{"formula": "Hf5Ge3", "sg": "P63/mcm", "case": "Ag substituting for Hf (8-fold site), 1 in 20", "xc": "r²SCAN", "lattice constant a [Å]": 7.934, "lattice constant c [Å]": 5.528, "mean distance from the doped site to its 8 nearest neighbours [Å]": 2.824, "change in volume per atom [%]": -0.152}
{"formula": "hexagonal Ag2LaSn(10-10) surface", "sg": "P63/mmc", "case": "film thickness 12.4 Å", "xc": "HSE06", "density of states within about 0.2 eV of the Fermi level [states/eV per atom]": 0.496}
{"formula": "trigonal IrSn", "sg": "P-3m1", "case": "Li substitutional on Ir (Li_Ir), on 1 of 18 sublattice sites", "xc": "PET-OMAD-S (machine-learned potential)", "substitution energy [eV]": -0.32}
{"formula": "BaSr3Sn2Te6", "sg": "P1", "xc": "r²SCAN", "hole mass (harmonic mean over directions) [m_e]": 0.705, "energy of mixing from Ba2SnTe3 and Sr2SnTe3 in the C2/c structure [meV/atom]": 4.806}
{"formula": "tetragonal Pt2Ta(001) surface", "sg": "I4/mmm", "case": "film thickness 12.6 Å", "xc": "PBEsol", "computed band gap [eV]": 0.00}
{"formula": "monoclinic C4Mo2TiZr(010) surface", "sg": "C2/m", "case": "film thickness 4.6 Å", "xc": "PBEsol", "work function [eV]": 4.04}
{"formula": "tetragonal Bi2CdK2Sr", "sg": "P-4m2", "xc": "PET-OMAD-S (machine-learned potential)", "shear modulus (Hill average) [GPa]": 9.97, "Young's modulus (Hill average) [GPa]": 25.19, "energy of mixing from KSrBi and KCdBi in the P4/nmm structure [meV/atom]": -18.67, "Poisson's ratio (Hill average)": 0.264, "longitudinal speed of sound in a polycrystal [km/s]": 2.450, "transverse speed of sound in a polycrystal [km/s]": 1.388}
{"formula": "cubic CoMgRuTa", "sg": "F-43m", "case": "Ni substitutional on Co (Ni_Co), on 1 of 8 sublattice sites", "xc": "LDA", "remark": "doubtful: it includes the strain energy of another functional's geometry", "substitution energy [eV]": 0.17}
{"formula": "rhombohedral Al4Co2IrNi", "sg": "R-3m", "case": "Zn substitutional on Al (Zn_Al) (next to 6 Al, 4 Co, 3 Ir and 1 Ni), on 1 of 16 sublattice sites", "xc": "SOGGA", "density of states within about 0.4 eV of the Fermi level [states/eV per atom]": 0.473, "spin polarisation near the Fermi level [%]": 8.36, "net spin moment of the cell [μB]": 4.571, "largest spin moment on one atom [μB]": 0.465}
{"formula": "cubic Al4Co8Sc3Zr", "sg": "Pm-3m", "xc": "PBEsol", "remark": "doubtful", "spin polarisation near the Fermi level [%]": 9.91}
{"formula": "tetragonal AsSSc", "sg": "P4/nmm", "case": "neutral S vacancy (V_S), vs. pure elements, 48 atoms/cell", "xc": "r2SCAN+D3(BJ)", "remark": "doubtful", "defect formation energy [eV]": 4.03}
{"formula": "tetragonal Ga10PdSr2", "sg": "I4/mmm", "xc": "r2SCAN+rVV10", "remark": "doubtful: it includes the strain energy of another functional's geometry", "energy of formation [eV per atom]": -0.50}
{"formula": "orthorhombic Ga2Sc5Si", "sg": "Fmmm", "case": "Mg substitutional on Sc (Mg_Sc) (11-fold site), on 1 of 20 sublattice sites", "xc": "HSE06", "density of states within about 0.4 eV of the Fermi level [states/eV per atom]": 0.634}
{"formula": "BaCuSn", "sg": "C2/m", "case": "(010) surface, 4.4 Å film", "xc": "PBEsol", "surface energy [J/m²]": 0.84}
{"formula": "orthorhombic AgSe3Sn2", "sg": "Immm", "xc": "r²SCAN", "lattice constant a [Å]": 4.134, "lattice constant b [Å]": 5.756, "lattice constant c [Å]": 12.32, "density [g/cm³]": 6.593, "mean distance to the nearest neighbour [Å]": 2.878, "shortest distance between two atoms [Å]": 2.878}
{"formula": "monoclinic Ga2Se4Te", "sg": "C2/m", "xc": "HSE06+D3(BJ)", "hole mass (harmonic mean over directions) [m_e]": 0.455, "shear modulus (Hill average) [GPa]": 19.67, "Young's modulus (Hill average) [GPa]": 47.70, "highest zone-centre vibration of the computed cell [cm⁻¹]": 313.2, "Poisson's ratio (Hill average)": 0.213}